Crystal & System & Theory & Remark & Result \\
\hline
beta-gallium oxide & Zr-vacancy pair (Zr$_{Ga}$–v$_{O}$), 6 O around the Ga site (mean 2.00 Å) and 3 Ga around the O site (mean 1.87 Å), M = 0 μ_B for charge +1, 1 μ_B for charge 0 & DD-r²SCAN & the pair isn't bound at some charges; the host also self-traps holes; such values missed their lab check & FWHM at 0 K of the luminescence from hole capture by a centre of charge 0 0.50 eV \\
Mo(110) with no preadsorbed species & band of the umbrella of CH3 bonded to C (mixed with the antisymmetric deformation of CH3 bonded to C; the higher in wavenumber of 2 such; one mode per cell) at the reacting site after the step ZnEt2 → ZnEt* + Et*, cell area 1.1 nm² & r²SCAN+rVV10 & such values missed their lab check in r2SCAN+rVV10; the product may have lower forms & ν̃_harm 1570 1/cm; harmonic wavenumber with deuterium substituted for hydrogen 1160 1/cm \\
gaseous Cr(C10H9)2 (C10H9 has SMILES Cc1ccc2cccc[c-]12) & of the crystal in space group P21/c, Z = 4 (primitive cell) & r²SCAN on an unrelaxed geometry taken from a crystal & - & energy of the S = 2 state relative to the S = 1 state 20 kJ mol⁻¹; energy of the S = 0 state relative to the S = 1 state 106 kJ mol⁻¹ \\
OH-terminated α-cristobalite SiO$_2$(101) with 4.9 OH nm⁻² as single silanols & reaction OH* + EtOH → OEt* + H2O (surface group's replacement), 1.63 nm² supercell & r²SCAN+rVV10 & - & product bond length r(Si–O) for the newly formed bond 1.62 Å \\